DFT (r2SCAN) gives SrRh6SiP3 in P-6m2 an average Bader volume of Sr of 15.1 Å³, an average Bader volume of Rh of 15.3 Å³, an average Bader volume of Si of 9.3 Å³ and an average Bader volume of P of 14.3 Å³.
DFT (r2SCAN) gives RuP₃ in P1̄ an average Bader volume of Ru of 14.8 Å³ and an average Bader volume of P of 15.5 Å³.
DFT (r2SCAN) gives cubic titanium pyrophosphate in Pa3̄ an average Bader volume of Ti of 6.7 Å³, an average Bader volume of P of 2.7 Å³ and an average Bader volume of O of 16.8 Å³.
r²SCAN+rVV10 gives AgIn₂Te₄ in I4̄ an average Bader volume of Ag of 24.5 Å³, an average Bader volume of In of 24.5 Å³ and an average Bader volume of Te of 40.1 Å³.